Computed values

the gas-phase reaction Hf(OH)(OMe)3 → Hf(OMe)3 + OH by r2SCAN-D4//PBE0-D3(BJ) (remark: not checked against measurements) -> bond strength as the dissociation enthalpy at T = 298 K 520.1 kJ mol⁻¹
gas-phase dissociative ionization e⁻ + SiH3(NEtMe) → SiH2(NEtMe) + H⁺ + 2 e⁻ by B2GP-PLYP-D3(BJ)//ωB97X-D3(BJ) (remark: not checked against measurements) -> 0 K thermochemical threshold energy 17.27 eV
beta-SiC, carbon vacancies, charge state +2, free-carrier scattering neglected, defect concentration 1 × 10²⁰ cm⁻³ by r2SCAN + T-matrix and Boltzmann transport (remark: this method missed its lab check on dopants that give free carriers; the defect's scattering is probably a little low; a lower structure may have been missed; this charge state may not be the stable one) -> defect contribution to the mean phonon scattering rate at 2 THz 0.33 ns⁻¹, defect contribution to the mean phonon scattering rate at 3 THz 2.2 ns⁻¹, defect contribution to the mean phonon scattering rate at 4 THz 11 ns⁻¹, defect contribution to the mean phonon scattering rate at 6 THz 330 ns⁻¹, defect contribution to the mean phonon scattering rate at 8 THz 120 ns⁻¹, defect contribution to the mean phonon scattering rate at 12 THz 95 ns⁻¹
ε-Au3In, with lattice parameters ordered a < b by r2SCAN (remark: not checked against measurements) -> spin-summed Fermi surface area 32.5 Å⁻², average carrier speed at the Fermi level 13.4 ×10⁵ m/s, DOS at EF 0.288 states/(eV atom)